| compound | space group | case | experiment | method | remark | result |
|---|---|---|---|---|---|---|
| Ga1.5Al0.5O3 | C2/m | random alloy | - | r²SCAN | - | volume per atom 10.2 Å³ per atom |
| scandium tantalate | Pnc2 | vanadium atom occupying a Sc lattice site | - | HSE | - | trap level E$_t$ − E$_v$ (+/2+) 1.64 eV; trap depth E$_c$ − E$_t$ (+/2+) 3.60 eV; trap level E$_t$ − E$_v$ (0/+) 2.49 eV; trap depth E$_c$ − E$_t$ (0/+) 2.75 eV; trap level E$_t$ − E$_v$ (-/0) 4.23 eV; trap depth E$_c$ − E$_t$ (-/0) 1.01 eV |
| scheelite-type LiBiF$_4$ | - | (112) surface plane, terminated by F over 2 F | - | r²SCAN | - | outward displacement of the outermost F atoms relative to the slab centre -0.07 angstrom |
| TeSe | P1 | (011) surface plane, terminated by a half-occupied layer of Te over Te and Se and, on the other side, terminated by a half-occupied layer of Te over Se | - | r2SCAN+rVV10 | - | mean specific surface energy 0.28 J/m2; azimuthally averaged mean surface stress (tensile > 0) 0.4 N/m |
| Pb0.491Sr0.509S | Fm-3m | random alloy | - | r2SCAN+rVV10 | - | mixing enthalpy 2.9 meV/atom; symmetric Margules parameter W 0.023 eV per shared site; ρ 5.52 g/cm3; V/V$_{Vegard}$ − 1 0.3 % |
| P$_2$S$_7$ | P2$_1$/c | N atom occupying a S lattice site, crystallographic site 4e, x/a = 0.03, y/b = 0.65, z/c = 0.82 | - | r2SCAN+rVV10 with HSE06 band edges | - | trap level E$_t$ − E$_v$ (-/+) 0.93 eV; trap depth E$_c$ − E$_t$ (-/+) 2.03 eV |
| Sc2MgZr | P4/mmm | (100) surface, ending in half a plane of MgZr over 2 Sc | - | r²SCAN | - | mean tensile surface stress (τ$_{11}$ + τ$_{22}$)/2 1.1 N/m |
| NiC2O4 | P21/c | (001) surface, ending in O over O and C, from the bulk band edges | - | HSE | - | IP 8.85 eV |
| Ag$_2$InGaO$_4$ | P-3m1 | In on the Ag site | - | HSE | further charges may be stable | trap level E$_t$ − E$_v$ (+/2+) 0.81 eV; trap depth E$_c$ − E$_t$ (+/2+) 0.94 eV; trap level E$_t$ − E$_v$ (0/+) 1.17 eV; trap depth E$_c$ − E$_t$ (0/+) 0.58 eV |
| cobalt sulfate | Cmcm | - | density 3.86 g/cm³ (α, 298 K, crystallographic) | r2SCAN+U | - | E_above_hull 0.0 meV/atom; ρ 3.84 g/cm3 |
| LaAgSb$_2$ | P4/nmm | (001) surface plane, terminated by 2 Sb over La | - | r2SCAN+rVV10 | - | electron work function 5.42 eV |
| magnesium germanium nitride | Cm | Ce atom occupying a Mg lattice site, Wyckoff 2a, (x, y, z) = (0.25, 0, 0.75), μ$_i$ fixed by the compound's decomposition products | - | r2SCAN with HSE06 band edges | further charges may be stable | ΔH$_f$ (E$_F$ = E$_{VBM}$ + E$_g$/2) 2.22 eV |
| MgCdZn$_2$Te$_4$ | I-42m | Co atom occupying a Mg lattice site | - | HSE | - | trap level E$_t$ − E$_v$ (-/0) 1.80 eV; trap depth E$_c$ − E$_t$ (-/0) 0.44 eV |
| monoclinic GaAlO$_3$ | C2/m | Ga on the Al site, in the growth limit that most favours this defect | - | r2SCAN with HSE06 band edges | - | ΔH$_f$ (E$_F$ = E$_{VBM}$ + E$_g$/2) 0.15 eV |
| BiZn$_2$VO$_6$ | P-1 | Bi vacancy, in the growth limit that most favours this defect | - | r2SCAN with HSE06 band edges | - | ΔE$_f$(q = +1) with the Fermi energy at the VBM 2.99 eV; ΔE$_f$(q = 0) with the Fermi energy at the VBM 4.39 eV; ΔE$_f$(q = -1) with the Fermi energy at the VBM 6.11 eV; ΔE$_f$(q = -2) with the Fermi energy at the VBM 7.36 eV; ΔE$_f$(q = -3) with the Fermi energy at the VBM 9.41 eV |
| SrPt$_3$P | P4/nmm | - | - | r²SCAN | - | volume per atom 18.4 Å³ per atom |